Computed values

## CoRu2Mo [P-6m2, no. 187]
PBEsol results
c12: 206.6 GPa
c13: 182.9 GPa
c33: 519.5 GPa
c44: 130.4 GPa
max. atomic spin moment ms: 1.246 μB
νH: 0.297

## Al2FeRu [Fm-3m, no. 225]
PBEsol results
c12: 151.6 GPa
c44: 129.2 GPa
max. atomic spin moment ms: 1.078 μB
νH: 0.282
longitudinal wave velocity of the polycrystalline aggregate: 6.887 km s⁻¹
transverse elastic wave velocity in the polycrystal: 3.793 km s⁻¹

## CoPtCu2 [P4mm]
r2SCAN results
c12: 109.2 GPa
c13: 157.0 GPa
c33: 204.6 GPa
c44: 107.7 GPa
max. atomic spin moment ms: 2.043 μB
νH: 0.330

## VFePtPd [I-4m2]
PBEsol results
remark: doubtful
c12: 207.3 GPa
c13: 166.9 GPa
c33: 304.4 GPa
c44: 141.7 GPa
max. atomic spin moment ms: 2.485 μB
νH: 0.308